Calculated properties

At the ωB97M-V//ωB97X-D3(BJ) level, gas-phase NH3 activation by Mo(C6H6)(CO)2 through oxidative addition to yield MoH(C6H6)(NH2)(CO)2 (remark: this method missed its lab check on transition metals' reaction enthalpies) shows a molar reaction enthalpy ΔrH at T = 298 K of -32.5 kJ/mol, a Gibbs free energy of the products relative to the reactants at 100 °C and 1 bar of 21.2 kJ/mol, a Gibbs free energy of the products relative to the reactants at 200 °C and 1 bar of 35.6 kJ/mol, a Gibbs free energy of the products relative to the reactants at 300 °C and 1 bar of 49.8 kJ/mol and a Gibbs free energy of the products relative to the reactants at 400 °C and 1 bar of 63.8 kJ/mol. According to LAK on r2SCAN geometries, a Ga atom (neighbours O at 1.83, 1.85 and 1.90 Å; nearest metal Ga at 3.12 Å; 1.83 Å from the defect) with the most spin in its sphere at an O vacancy (charge +1; the missing O was bonded to 1 Ga and 3 Zn; nearest metals Ga at 1.8 Å, Zn at 2.1 Å, Zn at 2.9 Å, Zn at 3.1 Å and Ga at 3.3 Å) in amorphous InGaZnO4 (cooled at 3 K/ps) (remark: not checked against measurements; a learned potential made the glass; it may ionize in a larger cell; the isotropic part lacks core polarization; this form is never the stable one in HSE06) has an A_iso(⁶⁹Ga) of 2329 MHz, a ⁶⁹Ga hyperfine tensor eigenvalue closest to zero of 2252 MHz, a principal ⁶⁹Ga HFCC (middle in magnitude) of 2254 MHz and a gallium-69 principal hyperfine parameter A of largest magnitude of 2482 MHz. At the r2SCAN-D4/SMD//B3LYP-D4 level, the aqueous cleavage of the B-O bond of [B(OH)3-OSiH3]⁻ (a cluster model of borosilicate glass) by H3PO4 (3 further explicit waters, etchant at 1 mol/L, dissociative path) (remark: this method missed its lab check; the change with temperature is unreliable) shows a lg(k/s⁻¹) per bond from Eyring theory at 80 °C and c(etchant) = 1 mol/L of 6.9 and a lg(k/s⁻¹) per bond from Eyring theory at 160 °C and c(etchant) = 1 mol/L of 8.0. According to transition-state theory on rev-vdW-DF2//r2SCAN+rVV10, the reaction [C4H7O]* + HfI4 → I* + [C4H7O]HfI3* at a full inhibitor layer of butanal (bound by butanal → C4H7O* + ½ H2; 4.0 per nm²) on bare W(110) surface (1.48 nm² cell, gas at 10 Pa) (remark: not checked against measurements; a product has no bond to the surface, and might desorb; from a constrained structure, not a true saddle; the product can fall back, so it assumes a further step that takes 1 s; the top may be a constrained point on the way into the layer; with estimated vibrations) has a common logarithm of the net per-site reaction rate in s⁻¹ at 150 °C, competition from other reactions ignored of -7.5, a common logarithm of the net per-site reaction rate in s⁻¹ at 250 °C, competition from other reactions ignored of -8.8 and a common logarithm of the net per-site reaction rate in s⁻¹ at 350 °C, competition from other reactions ignored of -9.7. At the r2SCAN+rVV10//rev-vdW-DF2 level, Co(CO)3 adsorbed on Si-terminated CoSi2(111) precovered with 2.7 O per nm² (1.12 nm² cell) (remark: the same calculation in rev-vdW-DF2 missed its lab check on clean surfaces; the surface itself rearranges) shows a formation energy ΔEf with respect to solid cobalt and gaseous CH4, H2O and H2 of 5.07 eV. According to rev-vdW-DF2, SiMe3Cl adsorbed on bare TiN(111), ending in Ti (coverage 1.08 per nm², intact) (remark: the same calculation in r2SCAN+rVV10 missed its lab check; at best metastable, as a reacted form is lower in r2SCAN+rVV10) has an Ead (negative values indicate attraction to the surface) of -0.97 eV. At the PBEsol on HSE06 geometries level, Fe on Si's site in Si2N2O (Cmc21) (charge -2, spin 2, about C1 symmetry) shows an integrated spin density summed over all Fe sites of 3.42 electrons, an integrated spin density summed over all N sites of 0.33 electrons, an integrated spin density summed over all O sites of 0.15 electrons and an integrated spin density summed over all Si sites of 0.10 electrons. According to r2SCAN, Ag diffusion along the Σ9 (221)[1-10] STGB in fcc Cu (remark: this method missed its lab check) has an Arrhenius activation energy for diffusion along [11-4], including any point-defect formation term of 1.17 eV. According to ωB97M-V//PBE0-D3(BJ), the gas-phase reaction MoCl5 + HF → MoFCl4 + HCl (remark: not checked against measurements) has a ΔH(298 K) of reaction of -16.4 kJ/mol, a G(products) − G(reactants) at 298 K and 1 bar of -19 kJ/mol, a G(products) − G(reactants) at 500 K and 1 bar of -22 kJ/mol and a G(products) − G(reactants) at 700 K and 1 bar of -24 kJ/mol. According to LDA on r2SCAN+rVV10 geometries, a free-standing HfO2 slab (parent phase: tetragonal P42/nmc, orientation: (101), cation layers: 6) (indexed on a 3.6 × 3.6 × 5.2 Å cell, bare, doped with 2 Gd for Hf and 1 O vacancy per 45 Å² cell, dopants in the second cation layer) (remark: the same calculation in r2SCAN+rVV10 missed its lab check; the doped film is only metastable; the doped film is only metastable with the dopants in the middle) has a dopant segregation energy relative to the middle of the slab (negative = favorable) of -0.481 eV per Gd. According to B2GP-PLYP-D3(BJ)//ωB97X-D3(BJ), electron ionization of gaseous CN with loss of a neutral carbon atom to leave N⁺ + 2e⁻ (parent molecule: cyano radical) (remark: not checked against measurements) has a reaction threshold energy from thermochemistry at 0 K of 21.95 eV. According to HSE06//r2SCAN+rVV10, the reaction NH2(surface) + 1/2 Br2(g) → Br(surface) + 1/2 N2(g) + H2(g) on AlN(0001) with 75% of the surface Al atoms terminated by NH2 and 25% by NH3, after replacement of 3.0 NH2/nm² with Br (1.00 nm² cell) (remark: not checked against measurements; a rebuilt layer, which a real surface needn't reach; the polar slab has an unscreened field) has a mean differential reaction energy over the range from zero to this coverage of -0.38 eV.